crystal  space group  theory  mean distance from the Sb site to its 6 nearest neighbours [Å]
LuSbS4  C2/c  r²SCAN  2.732
AgSbO3  C2/m  r²SCAN  2.002